When Si(NH₂)₃–NHCH₃ + H₃O⁺(aq) (Si–N acid hydrolysis, SiCN cluster model) (microsolvated by 3 extra waters, 1 mol/L etchant, associative route) is calculated with PBE0-D3(BJ)/SMD//B3LYP-D4 (remark: this method missed its lab check; the change with temperature is unreliable; probably overstates the barrier, as another protonated group would leave first; ωB97M-V's Si-N barriers are far below those from measured etch rates), the log10 of the reaction rate per bond in 1/s from the Eyring equation at 80 °C with 1 M etchant is 6.9 and the log10 of the reaction rate per bond in 1/s from the Eyring equation at 160 °C with 1 M etchant is 8.2.
We ran ωB97M-V//ωB97X-D3(BJ) on the gas-phase dissociation SnF(NH2)⁺ → SnF⁺ + NH2 (remark: not checked against measurements) and found that its E_diss at 0 K is 1.50 eV.
We ran rev-vdW-DF2 on Hf in place of one Ru atom 4.6 Å below the Ru(10-10) surface and found that its vertical offset of Hf above the highest atoms of the clean substrate is -4.56 Å, its off-site displacement of Hf is 0.03 Å, its distance between Hf and the closest Ru atom is 2.71 Å, its Bader charge of the hafnium atom is 1.41 e and its maximum atomic displacement d_max in the host is 0.09 Å.
When Sb on the In site in cubic indium(III) phosphide [F4̄3m, #216] (net charge +1, 1 unpaired e⁻, 1E20 defects/cc, free-carrier scattering omitted) is calculated with HSE06 (partly with r²SCAN force constants) + T-matrix and Boltzmann transport (remark: the same calculation in r2SCAN missed its lab check on dopants that give free carriers; the defect's scattering is probably a little low; leaves out scattering by the defect's spin or reorientation; from a small supercell, whose images affect the defect strongly), the lattice thermal conductivity κL at 200 K is 29.7 W/mK, the lattice thermal conductivity κL at 400 K is 17.7 W/mK and the lattice thermal conductivity κL at 600 K is 12.5 W/mK.
We ran optB88-vdW//rev-vdW-DF2 on SiCl₄ on Si-terminated h-MoSi₂(101̄1) (remark: the same calculation in rev-vdW-DF2 missed its lab check) and found that its E_ads (negative if bound) is -0.54 eV and its formation energy w.r.t. HCl(g) + SiH₄(g) + H₂(g) is -3.80 eV.
When dissociative attachment (e + CuCl → Cu⁻ + Cl, gas phase) is calculated with r²SCAN-D4//ωB97X-D3(BJ) (remark: not checked against measurements), the Eth (thermochemical, 0 K) is 2.52 eV.
We ran transition-state theory on rev-vdW-DF2//r²SCAN+rVV10 on bis(tert-butylimido)bis(dimethylamido)molybdenum adsorbed on a full inhibitor layer of acetic acid (bound by AcOH → C2H3O* + O* + ½ H2; 3.9 per nm²), less one molecule per cell, on pristine Mo(110) (cell footprint 1.54 nm²) (remark: not checked against measurements; with estimated vibrations) and found that its Arrhenius activation energy for molecular desorption (250 °C) is 0.95 eV, its lg(k_des/s⁻¹), molecular desorption, T = 150 °C is 8.4, its lg(k_des/s⁻¹), molecular desorption, T = 250 °C is 10.6 and its lg(k_des/s⁻¹), molecular desorption, T = 350 °C is 12.0.
We ran PBEsol on r²SCAN+rVV10 geometries on WZ AlN (bulk) (fully relaxed cell) (remark: not checked against measurements) and found that its optical permittivity normal to (0001) is 4.7.
When an In atom (bonded to 5 O; 3.52 Å from the defect) at an O vacancy holding two H (charge 0; as two H on metals; the missing O was bonded to 1 In, 1 Ga and 1 Zn; nearest metals Zn at 1.5 Å, Ga at 2.0 Å, In at 2.2 Å, Ga at 2.8 Å and Zn at 3.7 Å) in amorphous In-Ga-Zn oxide (In:Ga:Zn = 2:1:1) is calculated with LAK on r²SCAN geometries (remark: such values missed their lab check, which had only other elements; a learned potential made the glass), the ¹¹⁵In nuclear quadrupole coupling constant (C_Q) is -108 MHz.
When one Ne atom on free-standing monolayer h-BN with a triangular nine-atom hole (six B and three N) whose 9 rim atoms each carry one H is calculated with RPBE-D3(0) on r²SCAN+rVV10 geometries (remark: r2SCAN+rVV10 missed its lab check on the few such cases measured), the energy of the physisorbed state relative to the separated adsorbate and surface is -0.075 eV.
When the Σ17 (334)[1-10] symmetric tilt grain boundary in CsCl-type RhAl is calculated with DFT-r2SCAN (remark: a lower structure may exist), the nearest-neighbor Al-Al distance (shortest) is 2.63 Å, the shortest Al-Rh contact is 2.34 Å and the nearest-neighbor Rh-Rh distance (shortest) is 2.87 Å.
When the reaction MoO2Br* + H2 → MoHO2* + HBr on amorphous SiO2 with 4.1 OH per nm², carrying the product of O-H* + MoO2Br2 → O-MoO2Br* + HBr (1.45 nm² cell, gas at 10 Pa) is calculated with transition-state theory on rev-vdW-DF2//r²SCAN+rVV10 (remark: not checked against measurements; one patch of a glass that a learned potential made; the reference surface relaxed to a lower form; the slab has a lower form), the activation energy from the local Arrhenius slope for gaseous product desorption at 250 °C is 0.24 eV and the log10[k_des(product) (s⁻¹)] at 250 °C is 12.8.
We ran DFT (LDA) on wurtzite GaN with Ca on 4.17% of the cation sites and Ta on 2.08% of the cation sites (stress-free, one quasi-random Ga45Ca2TaN48 cell) (remark: not checked against measurements) and found that its lattice constant a is 3.182 Å and its unit-cell edge c is 5.166 Å.
We ran optB88-vdW//r²SCAN+rVV10 on MoO2Cl2 adsorbed on a full inhibitor layer of butylphosphonic acid (bound by BuPO3H2 + H* → PC4H10O3* + H2; 5.1 per nm²), less one molecule per cell, on dimerized Si(100)-(2×1) surface saturated with one H atom per dimer atom (cell footprint 1.18 nm²) (remark: not checked against measurements; includes a rearrangement of the surface) and found that its non-dissociative adsorption energy (negative if bound) is -0.98 eV.
When the dissociative (e,2e) reaction of gas-phase IrHF₂ leading to neutral IrF₂ and the H⁺ ion is calculated with r²SCAN-D4//ωB97X-D3(BJ) (remark: not checked against measurements), the Eth (thermochemical, 0 K) is 16.76 eV.
When the gas-phase reaction Al(N(CH3)2)2(EtCp) → AlH(N(CH3)2)(EtCp) + CH3NCH2 is calculated with r²SCAN+rVV10//PBE0-D3(BJ) (remark: not checked against measurements), the reaction enthalpy ΔrH at T = 298 K is 154.2 kJ mol⁻¹.